DFT results

Within DFT-LDA, rutile TiO2 with 2 In for Ti and 1 W for Ti in 8 formula units (lowest arrangement found, stress-free, space group Imm2, the ideal rutile cell's axes a ≤ b) (remark: not checked against measurements) is found to have a length of lattice vector a of 4.670 Å, a b lattice parameter of 4.670 Å, a c lattice parameter of 3.015 Å, a volume per formula unit of 32.86 Å^3 and a maximum lattice angle deviation from 90° of 1.8 °.